First-principles data

Ru2B3 (P63/mmc), spin-orbit: if heavy
functional: isotropic Eliashberg theory in r2SCAN
superconducting temperature by isotropic Eliashberg theory in r2SCAN, with any correction for spin-orbit coupling: 0.0 K

GaInCa2 (Fm-3m), spin-orbit: if heavy
functional: isotropic Eliashberg theory in r2SCAN
superconducting temperature by isotropic Eliashberg theory in r2SCAN, with any correction for spin-orbit coupling: 1.9 K

CoNi4Zn2Si8 (I-4m2), spin-orbit: if heavy
functional: isotropic Eliashberg theory in r2SCAN
superconducting temperature by isotropic Eliashberg theory in r2SCAN, with any correction for spin-orbit coupling: 0.2 K

Be3CoV3B2 (P-62m), spin-orbit: if heavy
functional: isotropic Eliashberg theory in r2SCAN
superconducting temperature by isotropic Eliashberg theory in r2SCAN, with any correction for spin-orbit coupling: 7.3 K

Ti3GeN2 (P63/mmc)
functional: isotropic Eliashberg theory in r2SCAN
superconducting temperature by isotropic Eliashberg theory in r2SCAN, with any correction for spin-orbit coupling: 3.1 K

Sc2ZrC4 (P4/mmm), spin-orbit: if heavy
functional: isotropic Eliashberg theory in r2SCAN
superconducting temperature by isotropic Eliashberg theory in r2SCAN, with any correction for spin-orbit coupling: 0.8 K

Ga4CaNaP4 (P-3m1), spin-orbit: if heavy
functional: isotropic Eliashberg theory in r2SCAN
superconducting temperature by isotropic Eliashberg theory in r2SCAN, with any correction for spin-orbit coupling: 2.2 K

TaNb3C4 (Cmmm), spin-orbit: if heavy
functional: Eliashberg theory (on r2SCAN's linear response, with PBEsol's spin-orbit correction)
superconducting temperature by isotropic Eliashberg theory in r2SCAN, with any correction for spin-orbit coupling: 13.9 K
superconducting temperature by anisotropic Eliashberg theory in r2SCAN, with any correction for spin-orbit coupling: 14.0 K
electron-phonon coupling λ: 0.94
logarithmic mean energy of the phonons that couple: 24.2 meV
Sommerfeld coefficient γ in r2SCAN, with any correction for spin-orbit coupling: 12.05 mJ/(mol K²)
London penetration depth without defects in r2SCAN, with any correction for spin-orbit coupling: 39 nm

Cu3SiH (Pm-3m), spin-orbit: if heavy
functional: isotropic Eliashberg theory in r2SCAN
superconducting temperature by isotropic Eliashberg theory in r2SCAN, with any correction for spin-orbit coupling: 2.4 K

AgRb3 (C2/m), spin-orbit: if heavy
functional: isotropic Eliashberg theory in r2SCAN
superconducting temperature by isotropic Eliashberg theory in r2SCAN, with any correction for spin-orbit coupling: 0.0 K

CoScB2 (Cmcm), spin-orbit: if heavy
functional: isotropic Eliashberg theory in r2SCAN
superconducting temperature by isotropic Eliashberg theory in r2SCAN, with any correction for spin-orbit coupling: 0.0 K

CrAlB (Cmcm), spin-orbit: if heavy
functional: isotropic Eliashberg theory in r2SCAN
superconducting temperature by isotropic Eliashberg theory in r2SCAN, with any correction for spin-orbit coupling: 0.0 K

Nb4Sc3C3N4 (R-3m), spin-orbit: if heavy
functional: isotropic Eliashberg theory in r2SCAN
superconducting temperature by isotropic Eliashberg theory in r2SCAN, with any correction for spin-orbit coupling: 12.8 K

Sr2AgO3 (Immm), spin-orbit: if heavy
functional: isotropic Eliashberg theory in r2SCAN
superconducting temperature by isotropic Eliashberg theory in r2SCAN, with any correction for spin-orbit coupling: 0.0 K

La3Sb2S (P-3m1), spin-orbit: if heavy
functional: Eliashberg theory (on r2SCAN's linear response, with PBEsol's spin-orbit correction)
superconducting temperature by isotropic Eliashberg theory in r2SCAN, with any correction for spin-orbit coupling: 0.0 K
superconducting temperature by anisotropic Eliashberg theory in r2SCAN, with any correction for spin-orbit coupling: 0.0 K
electron-phonon coupling λ in r2SCAN, with any correction for spin-orbit coupling: 0.29
logarithmic mean energy of the phonons that couple in r2SCAN, with any correction for spin-orbit coupling: 13.6 meV
Sommerfeld coefficient γ in r2SCAN, with any correction for spin-orbit coupling: 6.63 mJ/(mol K²)
product of λ and the phonons' mean square energy: 69 meV²

Nb2TiC3 (C2/m), spin-orbit: if heavy
functional: isotropic Eliashberg theory in r2SCAN
superconducting temperature by isotropic Eliashberg theory in r2SCAN, with any correction for spin-orbit coupling: 8.0 K